Relaxed structures from a DFT study of a recoiling Ga atom in GaN (P63mc); wurtzite structure, bonded to 4 N, 192-atom cell at 0 K, 41° from pointing at a bonded neighbour, on a line that passes 0.5 Å from the Ga atom 3.2 Å ahead

They can include metastable forms, forms that only their symmetry keeps from distorting, and reference structures, such as a clean host or a free molecule. Many lattices were held, and may come from another functional. Learned potentials proposed many of the starting structures, and made any amorphous part.

A supercell after a recoil (96 Ga and 96 N atoms), relaxed in r2SCAN:
192
Lattice="4.7818 8.2823 -10.3832 -4.7818 -8.2823 -10.3832 -4.7818 13.8038 0" pbc="T T T"
N -0.098 2.002 -18.796
N -1.694 4.749 -18.796
N -3.275 7.517 -18.799
N -4.861 10.278 -18.787
N -3.299 13.047 -18.774
Ga -1.689 1.076 -18.153
Ga -0.101 3.836 -18.154
Ga -1.694 6.587 -18.153
Ga -3.268 9.357 -18.154
Ga -4.881 12.115 -18.141
Ga -3.292 14.885 -18.139
N -1.682 1.07 -16.197
N -3.287 3.833 -16.204
N -0.093 3.837 -16.204
N -4.878 6.61 -16.214
N -1.691 6.604 -16.208
N -6.47 9.359 -16.187
N -3.282 9.357 -16.197
N -0.095 9.352 -16.201
N -4.881 12.115 -16.183
N -1.695 12.115 -16.184
N -3.287 14.883 -16.184
Ga -1.688 -0.765 -15.556
Ga -3.282 1.987 -15.565
Ga -4.884 4.767 -15.573
Ga -1.691 4.762 -15.564
Ga -3.285 7.516 -15.556
Ga -4.873 10.273 -15.553
Ga -1.689 10.271 -15.554
Ga -3.285 13.04 -15.55
Ga -0.098 2.003 -15.543
Ga 1.494 4.755 -15.54
Ga -0.103 7.517 -15.546
Ga -1.694 15.807 -15.547
N -3.284 -3.528 -13.582
N -4.877 -0.778 -13.578
N -1.69 -0.784 -13.581
N -3.282 1.949 -13.632
N -0.108 1.995 -13.584
N 1.498 4.748 -13.593
N -4.889 4.782 -13.647
N -1.689 4.772 -13.634
N -6.478 7.523 -13.599
N -3.282 7.515 -13.599
N -0.094 7.515 -13.595
N -4.872 10.267 -13.598
N -1.688 10.273 -13.598
N 1.498 10.274 -13.61
N -3.289 13.037 -13.594
N -0.097 13.039 -13.605
N -1.694 15.799 -13.593
Ga -3.285 -1.691 -13.022
Ga -3.289 3.792 -12.981
Ga -4.878 6.589 -12.966
Ga -1.688 6.585 -12.96
Ga 1.5 6.587 -12.957
Ga -3.276 9.344 -12.957
Ga -6.462 9.352 -12.959
Ga -0.092 9.352 -12.963
Ga -4.868 12.101 -12.96
Ga -1.69 12.116 -12.966
Ga 1.49 12.111 -12.969
Ga -3.293 14.883 -12.953
Ga -0.096 14.882 -12.963
Ga -1.683 17.641 -12.955
Ga -4.868 1.085 -12.936
Ga -1.7 1.078 -12.934
Ga -0.124 3.842 -12.93
Ga -6.449 3.854 -12.934
N -4.049 3.575 -11.171
N -2.502 3.537 -11.142
N -4.869 -4.416 -11.009
N -6.475 -1.728 -11.007
N -4.861 0.937 -10.996
N -1.668 0.915 -10.996
N -6.624 3.841 -10.99
N 0.071 3.832 -10.988
N -8.08 6.613 -11.004
N -4.909 6.639 -11
N -1.674 6.612 -10.996
N 1.498 6.605 -10.998
N -3.277 9.334 -11.001
N -6.491 9.392 -11.003
N -0.093 9.362 -11.006
N 3.094 9.369 -11.004
N -4.864 12.063 -11.004
N -1.693 12.109 -11.008
N 1.49 12.107 -11.012
N -3.28 14.866 -11
N -0.088 14.874 -11.006
N -1.625 17.634 -11.002
N -0.14 20.398 -11.004
Ga -4.878 -6.271 -10.367
Ga -3.287 -3.478 -10.367
Ga -3.263 1.919 -10.364
Ga -6.419 2.001 -10.372
Ga -0.112 1.993 -10.379
Ga -8.146 4.771 -10.351
Ga 1.594 4.767 -10.352
Ga -6.497 7.543 -10.358
Ga -3.284 7.495 -10.353
Ga -0.09 7.531 -10.358
Ga 3.077 7.524 -10.358
Ga -4.86 10.243 -10.356
Ga -1.69 10.269 -10.366
Ga 1.496 10.274 -10.364
Ga -3.279 13.033 -10.367
Ga -0.098 13.037 -10.373
Ga 3.075 13.015 -10.364
Ga -1.688 15.799 -10.37
Ga 1.502 15.804 -10.367
Ga -0.051 18.561 -10.365
Ga -1.655 -0.851 -10.339
Ga -4.896 -0.838 -10.348
Ga -5.073 4.823 -10.31
Ga -1.482 4.806 -10.304
N -3.283 -3.521 -8.417
N -4.863 -0.793 -8.407
N -1.698 -0.798 -8.401
N -6.454 1.996 -8.409
N -3.279 1.986 -8.413
N -0.1 1.994 -8.412
N -4.899 4.781 -8.371
N -1.66 4.777 -8.365
N 1.523 4.76 -8.391
N -6.479 7.522 -8.401
N -3.28 7.511 -8.394
N -0.09 7.518 -8.4
N 3.092 7.519 -8.401
N -4.871 10.263 -8.404
N -1.689 10.273 -8.411
N 1.498 10.275 -8.409
N -3.29 13.032 -8.413
N -0.099 13.04 -8.416
N -1.691 15.8 -8.412
Ga -4.867 1.072 -7.774
Ga -1.687 1.071 -7.779
Ga -6.484 3.836 -7.755
Ga -3.281 3.84 -7.806
Ga -0.072 3.834 -7.757
Ga 1.503 6.597 -7.762
Ga -3.273 9.35 -7.759
Ga -6.466 9.356 -7.763
Ga -0.095 9.358 -7.766
Ga -4.868 12.099 -7.761
Ga -1.69 12.115 -7.775
Ga 1.49 12.115 -7.769
Ga -3.285 14.876 -7.778
Ga -0.094 14.885 -7.78
Ga -1.671 17.637 -7.762
Ga -3.283 -1.702 -7.733
Ga -4.878 6.613 -7.742
Ga -1.681 6.607 -7.742
N -3.288 -1.687 -5.795
N -1.688 1.068 -5.821
N -3.286 3.836 -5.832
N -0.089 3.834 -5.799
N -4.878 6.609 -5.792
N -1.692 6.604 -5.788
N 1.495 6.599 -5.798
N -6.475 9.363 -5.811
N -3.281 9.363 -5.804
N -0.102 9.353 -5.812
N -4.88 12.117 -5.811
N -1.694 12.115 -5.825
N -3.283 14.877 -5.819
Ga -1.691 -0.768 -5.166
Ga -3.281 1.996 -5.186
Ga -0.094 1.989 -5.178
Ga -4.876 4.758 -5.181
Ga -1.696 4.753 -5.183
Ga 1.502 4.757 -5.177
Ga -3.284 7.529 -5.157
Ga -0.098 7.521 -5.166
Ga -4.878 10.279 -5.165
Ga -1.686 10.284 -5.159
Ga -3.279 13.036 -5.172
Ga -1.69 15.796 -5.175
N -1.69 -0.767 -3.215
N -0.1 1.996 -3.218
N -1.696 4.75 -3.224
N -3.279 7.52 -3.205
N -4.869 10.276 -3.213
N -1.676 10.285 -3.202
N -3.284 13.039 -3.22
Ga -1.692 1.072 -2.58
Ga -0.108 3.832 -2.585
Ga -1.696 6.585 -2.58
Ga -3.269 9.365 -2.569
Ga -4.873 12.119 -2.576
Ga -3.287 14.874 -2.581
N -3.247 9.352 -0.616

A supercell after a recoil (96 Ga and 96 N atoms), relaxed in r2SCAN:
192
Lattice="4.7818 8.2823 -10.3832 -4.7818 -8.2823 -10.3832 -4.7818 13.8038 0" pbc="T T T"
N -0.083 1.957 -18.796
N -1.691 4.722 -18.785
N -3.272 7.483 -18.793
N -4.863 10.241 -18.777
N -3.288 13.005 -18.787
Ga -1.654 1.04 -18.175
Ga -0.035 3.827 -18.212
Ga -1.668 6.556 -18.179
Ga -3.311 9.292 -18.085
Ga -4.879 12.085 -18.14
Ga -3.277 14.872 -18.145
N -1.651 1.008 -16.215
N -3.27 3.8 -16.181
N -0.087 3.784 -16.201
N -4.866 6.578 -16.207
N -1.676 6.588 -16.219
N -6.466 9.328 -16.188
N -3.284 9.313 -16.16
N -0.096 9.331 -16.191
N -4.871 12.08 -16.187
N -3.267 14.843 -16.18
N -1.705 12.085 -16.143
Ga -3.243 1.917 -15.654
Ga -0.078 1.967 -15.562
Ga -1.632 4.747 -15.624
Ga 1.507 4.728 -15.599
Ga -4.868 4.751 -15.603
Ga -1.688 -0.822 -15.55
Ga -3.27 7.474 -15.534
Ga -0.09 7.502 -15.539
Ga -4.877 10.244 -15.534
Ga -1.691 10.246 -15.531
Ga -3.293 13.014 -15.524
Ga -1.686 15.784 -15.525
N -3.259 1.842 -13.711
N -1.623 4.774 -13.655
N -3.277 -3.572 -13.562
N -4.865 -0.968 -13.636
N -1.699 -0.845 -13.58
N -0.095 1.968 -13.592
N -4.858 4.736 -13.614
N 1.514 4.731 -13.607
N -6.468 7.473 -13.613
N -3.276 7.481 -13.583
N -0.093 7.5 -13.589
N -4.862 10.239 -13.605
N -1.682 10.246 -13.584
N 1.503 10.243 -13.616
N -3.292 13.012 -13.575
N -0.091 13.006 -13.606
N -1.688 15.772 -13.569
Ga -3.15 3.761 -13.263
Ga -4.804 0.808 -13.181
Ga -6.59 3.984 -13.176
Ga -1.648 0.993 -12.972
Ga -0.071 3.817 -12.959
Ga 1.496 6.57 -12.964
Ga -0.082 9.339 -12.953
Ga -1.686 12.091 -12.959
Ga 1.498 12.073 -12.953
Ga -0.097 14.839 -12.962
Ga -1.682 17.62 -12.964
Ga -4.874 6.606 -12.918
Ga -1.674 6.594 -12.935
Ga -6.46 9.326 -12.887
Ga -3.279 9.333 -12.935
Ga -4.869 12.057 -12.946
Ga -3.283 14.85 -12.943
Ga -3.254 -1.793 -12.835
Ga -5.066 2.753 -11.815
N -3.305 3.23 -11.425
N -4.977 -4.528 -11.037
N -6.441 -1.752 -11.011
N -1.597 0.899 -11.021
N -4.943 0.958 -11.032
N -6.414 3.796 -10.98
N -0.12 3.813 -10.998
N -8.053 6.561 -11.007
N 1.506 6.558 -11.003
N -4.927 6.693 -10.983
N -1.642 6.662 -10.992
N -3.236 9.35 -10.989
N 3.099 9.301 -11
N -6.406 9.368 -11.03
N -0.061 9.366 -10.997
N -4.876 12.05 -11
N -1.708 12.101 -11
N 1.465 12.095 -10.999
N -0.086 14.839 -11.002
N -3.274 14.854 -10.989
N -1.694 17.609 -11.006
N -0.073 20.357 -11.004
Ga -4.866 -6.261 -10.375
Ga -4.744 -0.999 -10.423
Ga -1.707 -0.927 -10.373
Ga -0.082 1.965 -10.357
N -3.299 4.22 -10.391
Ga 1.5 4.723 -10.363
Ga -0.051 7.544 -10.359
Ga 3.095 7.487 -10.37
Ga -6.542 7.649 -10.351
Ga -4.893 10.204 -10.358
Ga -1.668 10.261 -10.364
Ga 1.538 10.265 -10.365
Ga -3.303 13.005 -10.359
Ga -0.108 12.996 -10.365
Ga 3.126 12.953 -10.367
Ga 1.519 15.71 -10.359
Ga -1.675 15.768 -10.367
Ga -3.171 1.653 -10.307
Ga -8.102 4.764 -10.342
Ga -3.278 7.53 -10.348
Ga -0.126 18.527 -10.345
Ga -6.622 1.804 -10.158
Ga -1.56 4.888 -10.245
Ga -4.98 5.012 -10.141
N -4.856 -0.802 -8.463
N -1.7 -0.809 -8.431
N -3.278 1.922 -8.424
N -0.099 1.979 -8.407
N 1.519 4.723 -8.411
N -6.48 7.513 -8.387
N -3.28 7.493 -8.38
N -0.076 7.5 -8.398
N 3.103 7.474 -8.416
N -4.852 10.241 -8.39
N 1.518 10.246 -8.394
N -1.673 10.253 -8.393
N -3.288 13.01 -8.4
N -0.097 13.006 -8.398
N -1.679 15.776 -8.413
N -3.276 -3.524 -8.28
N -6.479 1.957 -8.304
N -1.603 4.784 -8.308
N -4.962 4.804 -8.248
Ga -3.278 3.835 -7.93
Ga -3.283 -1.754 -7.754
Ga -1.672 1.026 -7.76
Ga 1.513 6.564 -7.776
Ga -3.275 9.338 -7.754
Ga -0.081 9.333 -7.779
Ga -6.511 9.376 -7.796
Ga -4.891 12.07 -7.784
Ga -1.691 12.091 -7.779
Ga 1.514 12.091 -7.782
Ga -0.093 14.848 -7.78
Ga -3.281 14.858 -7.789
Ga -1.683 17.613 -7.755
Ga -4.858 1.01 -7.746
Ga -6.506 3.826 -7.69
Ga -0.059 3.815 -7.722
Ga -1.679 6.604 -7.726
Ga -4.902 6.65 -7.682
N -3.286 3.794 -5.89
N -3.289 -1.684 -5.778
N -1.679 1.045 -5.819
N -0.074 3.805 -5.784
N 1.52 6.539 -5.827
N -1.699 6.565 -5.784
N -6.442 9.324 -5.783
N -3.257 9.341 -5.773
N -0.091 9.292 -5.804
N -4.896 12.091 -5.824
N -1.693 12.097 -5.793
N -3.275 14.868 -5.839
N -4.864 6.59 -5.745
Ga -1.703 -0.785 -5.161
Ga -3.276 1.982 -5.192
Ga -0.09 1.969 -5.169
Ga -4.853 4.716 -5.189
Ga -1.706 4.696 -5.197
Ga -0.076 7.413 -5.217
Ga -4.876 10.254 -5.17
Ga -1.662 10.252 -5.203
Ga -3.323 13.038 -5.248
Ga -1.683 15.775 -5.169
Ga 1.51 4.716 -5.126
Ga -3.27 7.496 -5.133
N -1.711 4.694 -3.251
N -3.382 13.075 -3.275
N -1.695 -0.791 -3.207
N -0.105 1.97 -3.235
N -3.262 7.503 -3.179
N -4.841 10.255 -3.202
N -1.609 10.288 -3.139
Ga -1.685 1.058 -2.567
Ga -1.718 6.487 -2.574
Ga -4.91 12.089 -2.574
Ga -3.304 14.918 -2.57
Ga -0.106 3.802 -2.51
Ga -3.273 9.328 -2.545
N -3.327 9.291 -0.597
